Simulation summary

At the r²SCAN level, the oxygen-titanium pair (Oᵢ–Ti_Hf) in monoclinic hafnium dioxide (P2₁/c) (O site (3 × Hf, 2.04–2.14 Å), q = 0) (remark: such values missed their lab check) shows a defect-induced change in the 1s binding energy of one oxygen atom 1.2 Å from the center of the defect (initial-state model, relative to the perfect crystal) of 2.72 eV, a defect-induced change in the 1s binding energy of one oxygen atom 1.4 Å from the center of the defect (initial-state model, relative to the perfect crystal) of 1.91 eV, a defect-induced change in the 1s binding energy of one oxygen atom 1.9 Å from the center of the defect (initial-state model, relative to the perfect crystal) of 0.08 eV, a defect-induced change in the 1s binding energy of one oxygen atom 2.1 Å from the center of the defect (initial-state model, relative to the perfect crystal) of 0.21 eV, a defect-induced change in the 1s binding energy of one oxygen atom 2.2 Å from the center of the defect (initial-state model, relative to the perfect crystal) of -0.25 eV and a defect-induced change in the 1s binding energy of one oxygen atom 2.6 Å from the center of the defect (initial-state model, relative to the perfect crystal) of 0.47 eV. At the r²SCAN level, the potassium-carbon pair (Kᵢ–C_Si) in alpha-quartz silicon dioxide (P3₂21) (defect charge of +1) (remark: such values missed their lab check) shows an initial-state chemical shift of the O 1s binding energy with respect to the defect-free host, averaged over 2 atoms located 1.3 Å from the center of the defect of 1.56 eV, a defect-induced change in the 1s binding energy of one oxygen atom 2.4 Å from the center of the defect (initial-state model, relative to the perfect crystal) of 1.39 eV, a defect-induced change in the 1s binding energy of one oxygen atom 2.6 Å from the center of the defect (initial-state model, relative to the perfect crystal) of 1.35 eV, a defect-induced change in the 2p binding energy of one silicon atom 2.6 Å from the center of the defect (initial-state model, relative to the perfect crystal) of 1.38 eV, a defect-induced change in the 2p binding energy of one silicon atom 2.8 Å from the center of the defect (initial-state model, relative to the perfect crystal) of 1.20 eV and a defect-induced change in the 1s binding energy of one oxygen atom 3.0 Å from the center of the defect (initial-state model, relative to the perfect crystal) of 1.25 eV.